First-principles data

formula, symmetry, system, method, remark, result
trigonal PtSeTe, No. 156, "two-dimensional (2D) nanosheet, 2 layers", rev-vdW-DF2, -, density of states within about 0.2 eV of the Fermi level 0.245 states/eV per atom
In, I4/mmm, "(100) surface, 6.7 Å film", GGA-PBEsol, doubtful, density of states within about 0.2 eV of the Fermi level 0.584 states/eV per atom
rhombohedral IrRu, No. 166, -, r²SCAN, -, density of states within about 0.2 eV of the Fermi level 0.880 states/eV per atom; mean Fermi velocity 7.134 10⁵ m/s
(0001) hexagonal CIn surface, No. 194, 7.5 Å film, revPBE+D3(BJ), doubtful, density of states within about 0.2 eV of the Fermi level 0.772 states/eV per atom
(010) orthorhombic CuPtSn2 surface, No. 58, 3.5 Å film, LDA, -, density of states within about 0.2 eV of the Fermi level 0.404 states/eV per atom
(111) cubic Cd3Nb surface, No. 221, 9.8 Å film, r²SCAN, -, density of states within about 0.2 eV of the Fermi level 0.867 states/eV per atom
(110) tetragonal InN2Y surface, No. 123, 11.9 Å film, GGA-PBEsol, -, density of states within about 0.2 eV of the Fermi level 0.044 states/eV per atom
(010) monoclinic IrSi2Ti surface, No. 11, 8.0 Å film, r²SCAN, -, density of states within about 0.2 eV of the Fermi level 0.572 states/eV per atom
VNbO4, I-4m2, "(100) surface, 7.7 Å film", GGA-PBE, -, density of states within about 0.2 eV of the Fermi level 0.489 states/eV per atom; spin polarisation near the Fermi level 89.30 %; largest spin moment on one atom 1.765 μB
hexagonal CV, No. 187, -, GGA-PBE, -, density of states within about 0.2 eV of the Fermi level 0.912 states/eV per atom; mean Fermi velocity 2.522 10⁵ m/s; spin polarisation near the Fermi level -9.10 %; largest spin moment on one atom 0.388 μB
LaPd2As2, I4/mmm, "(100) surface, 6.4 Å film", RPBE, doubtful, density of states within about 0.2 eV of the Fermi level 0.477 states/eV per atom
vulcanite CuTe, No. 59, "two-dimensional (2D) nanosheet, 2 layers", optB86b-vdW, -, density of states within about 0.2 eV of the Fermi level 0.369 states/eV per atom